extra B atom at an interstitial site in an m-ZrO2(010) stack between TiN(001) electrodes, O-enriched by 5.5 per nm², 1.2 Å from the electrode's outer plane at interface 1, 9.2×10¹³ per cm² by LAK (remark: one site in one model) => number of Bader electrons that the electrode gains from the defect 1.57, Bader charge of the B atom 2.40 e
an O vacancy in a stack of amorphous HfO2 between Ru(0001) electrodes, 3.3 Å from the electrode's outer plane at interface 1, in the amorphous HfO2, at a site bonded to 3 Hf, 10.5×10¹³ per cm² by LAK (remark: one site in one model) => number of Bader electrons that the electrode gains from the defect 0.76
Si on Hf's site in a stack of amorphous HfO2 between TaN(001) electrodes with 4.8 more O per nm², 3.0 Å from the electrode's outer plane at interface 1, at a site bonded to 1 N + 6 O, 8.0×10¹³ per cm² by LAK (remark: one site in one model) => number of Bader electrons that the electrode gains from the defect -0.07, Bader charge of the Si atom 3.34 e
interstitial N in a stack of monoclinic HfO2(010) between W(110) electrodes, 1.3 Å from the electrode's outer plane at interface 1, 9.4×10¹³ per cm² by LAK (remark: one site in one model) => number of Bader electrons that the electrode gains from the defect -1.35, Bader charge of the N atom -1.66 e
La on Zr's site in a stack of orthorhombic Hf0.5Zr0.5O2 between TiN(111) electrodes with 5.6 more O per nm², 2.9 Å from the electrode's outer plane at interface 2, at a site bonded to 6 O, 6.3×10¹³ per cm² by LAK (remark: one site in one model) => number of Bader electrons that the electrode gains from the defect -0.39, Bader charge of the La atom 2.15 e
Ti on Hf's site in a stack of amorphous HfO2 between TiN(001) electrodes, 2.1 Å from the electrode's outer plane at interface 1, at a site bonded to 1 N + 5 O, 8.6×10¹³ per cm² by HSE06 hybrid DFT (remark: one site in one model) => number of Bader electrons that the electrode gains from the defect -0.45, Bader charge of the Ti atom 2.04 e
interstitial B in a metal/insulator/metal stack of amorphous Al2O3 between Mo(110) electrodes, with 6.2 more O per nm², 1.2 Å from the electrode's outer plane at interface 1, 8.9×10¹³ per cm² by LAK (remark: one site in one model) => number of Bader electrons that the electrode gains from the defect 0.20, Bader charge of the B atom 0.29 e
La at the position of one Hf atom in amorphous HfO2 between Pt(111) electrodes, 2.6 Å from the electrode's outer plane at interface 1, at a site bonded to 6 O, 9.9×10¹³ per cm² by LAK (remark: one site in one model; includes another atom's leaving its site; run without spin) => number of Bader electrons that the electrode gains from the defect -0.58, Bader charge of the La atom 2.12 e
O site occupied by F in a stack of amorphous Ta2O5 between two TiN(001) contacts with an extra 5.2 O per nm², 2.0 Å from the electrode's outer plane at interface 1, at a site bonded to 1 Ta + 1 Ti, 8.6×10¹³ per cm² by HSE06 hybrid DFT (remark: one site in one model) => number of Bader electrons that the electrode gains from the defect 0.36, Bader charge of the F atom -0.78 e
Al on Hf's site in a stack of amorphous HfO2 between Ti3AlC(001) electrodes, 9.1 Å from the electrode's outer plane at interface 2, in the amorphous HfO2, at a site bonded to 7 O, 7.2×10¹³ per cm² by r2SCAN meta-GGA (remark: one site in one model) => number of Bader electrons that the electrode gains from the defect -0.13, Bader charge of the Al atom 2.59 e, length of the Al atom's shortest bond, to O 1.82 Å
F_O in W(001)/o-Hf0.5Zr0.5O2/W(001), 2.2 Å from the electrode's outer plane at interface 2, at a site bonded to 1 W + 2 Zr, 7.5×10¹³ per cm² by DFT (PBEsol) (remark: one site in one model) => number of Bader electrons that the electrode gains from the defect 0.25, Bader charge of the F atom -0.79 e
O interstitial in a stack of monoclinic HfO2(001) between two TaC(001) electrodes, 2.1 Å from the electrode's outer plane at interface 2, 7.5×10¹³ per cm² by DFT (PBEsol) (remark: one site in one model) => number of Bader electrons that the electrode gains from the defect -0.69, Bader charge of the O atom -1.26 e
N on O's site in a stack of amorphous Al2O3 between W(110) electrodes with 6.2 more O per nm², 1.2 Å from the electrode's outer plane at interface 1, at a site bonded to 1 Al + 3 W, 8.8×10¹³ per cm² by LAK (remark: one site in one model; unstable Bader basins) => number of Bader electrons that the electrode gains from the defect -0.32, Bader charge of the N atom -1.81 e
N_i in a supercell of a-SiO2 between TaN(001) electrode slabs with an added 4.0 O per nm², 2.0 Å from the electrode's outer plane at interface 1, 8.0×10¹³ per cm² by HSE06 hybrid DFT (remark: one site in one model) => number of Bader electrons that the electrode gains from the defect -1.21, Bader charge of the N atom -1.62 e
Cl on O's site in a stack of amorphous SiO2 between Ru(0001) electrodes with 1.1 more O per nm², 2.1 Å from the electrode's outer plane at interface 1, at a site bonded to 1 Ru + 1 Si, 10.5×10¹³ per cm² by HSE06 hybrid DFT (remark: one site in one model; the defect moves or rebonds away from this site; run without spin) => number of Bader electrons that the electrode gains from the defect 0.18, Bader charge of the Cl atom -0.46 e
O vacancy in a stack of amorphous HfO2 and amorphous SiO2 between TiN(001) electrodes with 1.7 more O per nm², 4.1 Å from the electrode's outer plane at interface 2 (with the amorphous SiO2), in the amorphous SiO2, at a site bonded to 2 Si, 8.6×10¹³ per cm² by LAK (remark: one site in one model) => number of Bader electrons that the electrode gains from the defect 0.02